Crystal & Space group & Case & Method & Remark & Result \\
\hline
aqueous conversion of [Sb(OH)3] and C6H8O7 into [Sb(C6H6O7)(OH)] with elimination of 2 H2O & - & ligand, in any protonation state: citrate & ωB97M-V/C-PCM//B3LYP-D4 with no outer waters & not checked against measurements, and ωB97M-V/SMD's mean absolute error on binding constants is 8.1 log units & log10 of the equilibrium constant at 25 °C 5.1 \\
gas-phase ion-pair formation e⁻ + MoMe(CO)3 → MoMe(CO)2⁻ + CO⁺ + e⁻ & - & - & PBE0-D3(BJ)//ωB97X-D3(BJ) & not checked against measurements; a ground state's spin is unsure & thermochemical threshold energy at 0 K 14.24 eV \\
Ga-Zn-O in the amorphous phase (Ga:Zn at. ratio 1:5) & - & Zn atom (neighbours O at 1.96, 1.97, 1.99 and 2.03 Å; nearest metal Zn at 2.63 Å; 2.59 Å from the defect) at interstitial H (charge +1; as a hydroxyl; nearest metals Zn at 2.4 Å, Zn at 2.6 Å, Zn at 2.6 Å, Zn at 2.6 Å and Zn at 2.7 Å) & LAK ΔSCF on r2SCAN geometries & not checked against measurements; a learned potential made the glass; without the cell's charged background, about 0.2 eV higher per unit of positive charge & core-level Zn 2p binding-energy shift (relative to its element's mean in the defect-free film) -0.03 eV \\
N + Ni system (two neutral atoms in free space) & - & collision: head-on, energy: CM frame, electronic state: lowest found & scalar-relativistic LDA & not checked against measurements & distance of closest approach (at 1000 eV) 0.3638 Å; distance of closest approach (at 3000 eV) 0.2259 Å \\
the N-terminated rock-salt TaN(111) / L12 Al3Sc(111) junction & - & listed from the bottom up, matched at 13:4 surface cells, strained by up to 1.6%, each crystal's close-packed rows turned from the last one's by 14° & LAK + Landauer transport & the same calculation in r2SCAN missed its lab check on sharp joins of pure metals; an idealized interface; a lower structure may exist & specific resistance 4.02 fΩ m²; mean electron reflection probability (incident from the lower TaN) 88.4 %; mean electron reflection probability (incident from the upper Al3Sc) 64.9 %; Landauer conductance per area 0.1909 ×10¹⁵ S/m² \\
gas-phase reaction SnEt2 → SnHEt + C2H4 & - & - & r2SCAN-D4//PBE0-D3(BJ) & not checked against measurements & reaction enthalpy at 298 K 114.2 kJ/mol \\
wurtzite Al0.67Sc0.33N alloyed with Mg at 4.17% of the metal sites and O at 4.17% of the non-metal sites & - & zero stress, one Al30Sc16Mg2N46O2 special quasirandom structure (SQS) & r2SCAN+rVV10 & - & mean Bader charge of Al 2.49 e; mean Bader charge of Sc 1.89 e; mean Bader charge of Mg 1.70 e; mean Bader charge of N -2.29 e; mean Bader charge of O -1.59 e \\
Al8Mo3 & C2/m & jump of one host Al atom into a neighboring Al vacancy, 2.71 Å jump with fractional vector 0.26, 0, -0.08, from the 4i Al site whose nearest neighbor is Al at 2.68 Å to an equivalent one, cell with β = 101° & PBEsol + a wind-force scattering model & the same calculation in r2SCAN missed its lab check; the scattering model may not suit this case; may be far off, as the crystal has few carriers; its sign is often wrong in transition metals & electron-wind coefficient K, the wind's effective charge times the resistivity (negative if pushed along the electron flow) (current along the jump) 4383 μΩ cm \\
ClF3 on AlN(0001) where each top Al atom carries either NH2 (three in four) or NH3 (one in four) & - & coverage 1.00 per nm², reacted: split into F2Cl (unbound) and F (on H), 1 Cl-F bond opened & RPBE-D3//r2SCAN+rVV10 & not checked against measurements; the slab has an unscreened polarization field; other products may be lower & reactive adsorption energy from the gas (negative if exothermic) -3.42 eV \\
CaPtSi & P213 & r2SCAN structure & r2SCAN + spin-orbit coupling & - & ballistic conductance per area (across the (001) plane) 0.178 ×10¹⁵ S/m²; ballistic conductance per area (across the (110) plane) 0.195 ×10¹⁵ S/m²; ballistic conductance per area (across the (111) plane) 0.204 ×10¹⁵ S/m² \\
gaseous SbMe & - & name: methylantimony & ωB97M-V without VV10//ωB97X-D3(BJ) & - & dipole moment 0.73 D \\
B4C & Cm & interstitial N & DFT (r2SCAN) & - & Bader charge of the N atom (defect charge 0) -1.97 e; Bader charge of the N atom (defect charge -1) -2.29 e \\
single NbOCl2 sheet adopting the NbOI2 crystal structure & - & under +4% biaxial strain, relaxed from a polar initial structure & r2SCAN+rVV10 & not checked against measurements & shortest Nb-O distance (Nb with 6 neighbors) 1.78 Å; longest Nb-O distance (Nb with 6 neighbors) 2.25 Å; shortest Nb-Cl distance (Nb with 6 neighbors) 2.45 Å; longest Nb-Cl distance (Nb with 6 neighbors) 2.55 Å \\
Me-amd* + H2O2* → HMe-amd* + OOH* on the Rh(111) surface & - & HMe-amd: N,N'-dimethylacetamidine, Me-amd: N,N'-dimethylacetamidinate & r2SCAN+rVV10//rev-vdW-DF2 & not checked against measurements; a bond is so stretched that an adsorbate may be little more than its pieces; the slab's lower magnetic state isn't used & reaction energy (each species adsorbed separately) -0.18 eV \\
splitting of chemisorbed SiH2F into adsorbed SiHF and a hydrogen adatom on Si-terminated WSi2(112) with the tetragonal structure & - & - & optB88-vdW//rev-vdW-DF2 & the same calculation in rev-vdW-DF2 missed its lab check & activation barrier from the adsorbed reactant 0.58 eV \\
wz-Al0.75Sc0.25N with Zr and compensating vacancies on 18.8% and 6.25% of the cation lattice sites, respectively & - & zero stress, one Al24Sc12Zr9N48 special quasirandom structure (SQS) & DFT (r2SCAN) & the same calculation in r2SCAN+rVV10 missed its lab check & optical permittivity perpendicular to c 5.55; optical permittivity along c 5.90 \\
AlCl3 on hydroxylated monoclinic HfO2(-111) with 2.3 terminal and 2.3 bridging OH per nm² & - & molecularly adsorbed at 0.76 per nm² & RPA+rSE@PBEsol//r2SCAN+rVV10 & not checked against measurements; counts from the monomer, though the vapour can be largely dimers & adsorption energy (negative if bound) -3.18 eV \\
diamond cubic Si & Fd-3m & interstitial Sn, in the lowest form on its migration path & DFT (PBEsol) & the same calculation in r2SCAN missed its lab check & lowest principal value of the elastic dipole (positive if it expands the crystal) (charge +2, Fermi level at the valence band top) 12.0 eV; middle principal value of the elastic dipole (positive if it expands the crystal) (charge +2, Fermi level at the valence band top) 14.0 eV; highest principal value of the elastic dipole (positive if it expands the crystal) (charge +2, Fermi level at the valence band top) 14.3 eV \\
ScSi & Cmcm & Sc–Si vacancy pair & r2SCAN + transition-state theory with r2SCAN vibrations & this method missed its lab check on diffusion in compounds; a lower path may exist; uses lower magnetic states in which it wasn't relaxed & log10 of the defect's own diffusion coefficient in cm²/s at 300 °C (along a) -18.4 \\
ZnInGaO4 & R3m & Na on Ga's site, ordered model, charge -2, no free-carrier scattering, 1e20 defects/cm³, averaged over directions & PBEsol (partly with r2SCAN force constants) + T-matrix and Boltzmann transport & the same calculation in r2SCAN missed its lab check on dopants that give free carriers; the defect's scattering is probably a little low; the real, disordered material conducts heat much less well & lattice thermal conductivity at 200 K 31.9 W/(m K); lattice thermal conductivity at 400 K 14.3 W/(m K); lattice thermal conductivity at 600 K 9.24 W/(m K) \\
the reaction MoOCl4* + H* → MoOCl3* + HCl* on Si-terminated hexagonal MoSi2(10-11) & - & - & harmonic transition-state theory on rev-vdW-DF2 & this method missed its lab check on barriers; only an estimate, as no saddle converged & log10 of the forward rate constant in s⁻¹ (200 °C, per site at unit coverages) -6.2; log10 of the forward rate constant in s⁻¹ (300 °C, per site at unit coverages) -2.7; log10 of the forward rate constant in s⁻¹ (400 °C, per site at unit coverages) -0.2; log10 of the backward rate constant in s⁻¹ (300 °C, per site at unit coverages) 0.9 \\
the gas-phase reaction MoOCl → MoO + Cl & - & - & optB88-vdW//PBE0-D3(BJ) & - & reaction enthalpy at 298 K 465.9 kJ/mol \\
BiPd & P63/mmc & (11-20) single crystal, in-plane transport perpendicular to [0001], fully diffuse surface scattering (p = 0) & r2SCAN + a Boltzmann size-effect model & not checked against measurements; its bulk resistivity comes from a calculation that missed its lab check & thin-film resistivity at 295 K (5 nm thick) 21.7 μΩ cm; thin-film resistivity at 295 K (10 nm thick) 16.0 μΩ cm; thin-film resistivity at 295 K (20 nm thick) 13.1 μΩ cm \\
amorphous indium gallium zinc oxide with an atomic ratio of In:Ga:Zn = 1:3:2 & - & Ga atom (bonded to 4 O; 3.50 Å from the defect) at an O vacancy holding one H (charge +1; as H on metal; the missing O was bonded to 1 In, 1 Ga and 2 Zn; nearest metals Ga at 1.7 Å, Zn at 2.1 Å, Zn at 2.3 Å, In at 2.8 Å and Ga at 3.5 Å) & LAK on r2SCAN geometries & such values missed their lab check; a learned potential made the glass; the sign means little, as η is near 1 & quadrupole coupling C_Q of ⁷¹Ga 13.6 MHz \\